[HISS+SOC] tetragonal CaZrV2O8 (I-4m2, #119), (100)-oriented surface, t_film = 7.0 Å (remark: doubtful: it includes the strain energy of another functional's geometry): γ_surf = 0.46 J m-2
[DFT-PBEsol] Ga6PAs5 (Pm), Zn substituting for Ga (site 3 of 6), 1 in 12 (remark: doubtful): energy of substitution = 0.66 eV
[DFT (r2SCAN)] trigonal TaWMo3N5 (P3m1, #156), neutral point defect V_Ta, 40-atom simulation cell, with respect to the elemental phases: formation energy = 1.57 eV
[TASK] rhombohedral RbKSr2I6 (R3, #146): theoretical widest band gap in the vicinity of the Fermi level = 6.538 eV, theoretical electronic gap between occupied and empty levels = 6.538 eV